Simulation summary

DFT-r2SCAN predicts that orthorhombic LaScO3 (space group Pnma) has a single-axis rms displacement u_rms (La, 298 K) of 0.073 Å, a single-axis rms displacement u_rms (Sc, 298 K) of 0.062 Å and a single-axis rms displacement u_rms (O, 298 K) of 0.085 Å.